With r2SCAN+U, we obtain for AgMo3O6(PO4)2 [P21/m] a maximum local moment m_max of 0.41 μB, a magnetisation μ_0M of 0.00 T and an energy gain of the FM state over the most stable alternative spin configuration of -1 meV per magnetic atom.